DFT results

With LDA, we obtain for Cd2SSe [P3m1] (remark: without LO-TO splitting) a maximum zone-center phonon frequency (no LO-TO splitting) of 273 cm-1.